K6PdI4 (R-3c), (11-20) surface plane / r2SCAN+rVV10 / surface energy per unit area 0.2 J/m²
Hf4ZnGa11 (P4mm), (001) surface plane / r²SCAN / surface energy per unit area 1.3 J/m²
Au2InAlS4 (I-42m), (103) surface plane / r2SCAN+rVV10 (remark: perhaps lowered by a distortion) / surface energy per unit area 0.3 J/m²
LiTiSiO4 (P4122), (110) surface plane / r²SCAN / surface energy per unit area 1.2 J/m²
SrLu2Ga2OS6 (P312), (10-11) surface / r2SCAN+rVV10 (remark: may be polar) / surface energy per unit area 0.8 J/m²
In3(PO4)2 (I-43d), (211) surface plane / r²SCAN (remark: may be polar) / surface energy per unit area 1.0 J/m²
YZrPd2 (Amm2), (001) surface / r²SCAN / surface energy per unit area 1.3 J/m²
silver zinc tin sulfide (I-4), (211) surface plane / r2SCAN+rVV10 / surface energy per unit area 0.6 J/m²
CdBe2Se3 (Fdd2), (132) surface plane / r²SCAN / surface energy per unit area 0.4 J/m²
PtAu3Al4 (R3), (3-1-21) surface plane / r²SCAN / surface energy per unit area 0.9 J/m²
Ta3IrGe2C (Fd-3m), (110) surface plane / r²SCAN / surface energy per unit area 1.8 J/m²
Ba4Zn3Al4Si16 (P-43n), (110) surface / r²SCAN / surface energy per unit area 0.8 J/m²